Simulation summary

monoclinic YNbO4 (#4), (100) slab, film thickness 15.3 Å; GGA-PBE (remark: doubtful: it includes the strain energy of another functional's geometry); surface energy: 1.0 J/m2
trigonal In2GaP3 (#156), (11-20) slab, film thickness 8.1 Å; GGA-PBEsol; electron affinity: 4.0 eV
BaAgAs (P63/mmc), (11-20) surface, 9.1 Å film; HSE06+D3(BJ); electron affinity: 2.7 eV
orthorhombic ordered LiLaIn5.5Ga0.5 (#42); PET-OMat-S (machine-learned potential); shear modulus (Hill average): 19.08 GPa; Young's modulus (Hill average): 49.98 GPa; highest zone-centre vibration of the computed cell: 218.1 cm⁻¹; energy of mixing from LiLaIn6 and LiLaGa6 in the P4/mmm structure: 7.813 meV/atom